DFT results

At the rev-vdW-DF2 level, MoBr3(ads) on Mo5Si3(110) with Si termination shows a nearest surface Si distance from adsorbate Mo of 2.44 Å, a shortest Mo(adsorbate)–Mo(surface) bond length of 2.95 Å, a nearest surface Mo distance from adsorbate Br of 2.61 Å and a longest molybdenum-bromine bond length in the adsorbate of 2.86 Å. At the rev-vdW-DF2 level, Mo(cyclo[CCHCHCHCHCH]) adsorbed on Si-terminated Mo3Si(110) precovered with 17.7 Si per nm² (cell cross-section 1.35 nm^2) (remark: the surface itself rearranges; the layer rearranges into a lower form than its reference; the search may have missed a lower arrangement of the layer) shows a nearest surface Si distance from adsorbate Mo of 2.43 Å, a nearest surface Si distance from adsorbate C of 1.92 Å, a longest molybdenum-carbon bond length in the adsorbate of 2.36 Å and a maximum C–C bond distance in the adsorbate of 1.44 Å. According to rev-vdW-DF2, Mo(PF3) on (110)-oriented tetragonal MoSi2 with a mixed Mo/Si terminating layer (remark: a ligand is bound by another atom than usual) has a nearest surface Si distance from adsorbate Mo of 2.33 Å, a shortest Mo(adsorbate)–Mo(surface) bond length of 2.43 Å, a nearest surface Mo distance from adsorbate P of 2.31 Å, a longest fluorine-phosphorus bond length in the adsorbate of 1.68 Å and a d_Mo–F of the adsorbed species of 2.50 Å.